{"compound": "orthorhombic TiRh3Au5", "space_group": "#44", "method": "MS-PBEl", "remark": "doubtful: it includes the strain energy of another functional's geometry", "alloy formation enthalpy from the I4/mmm parent compounds TiRh8 and TiAu8 [meV/atom]": 4.018}